With r²SCAN, we obtain for the barium copper oxide Ba6Cu5O15 (R32) an average volume per atom of 14.4 Å³ per atom.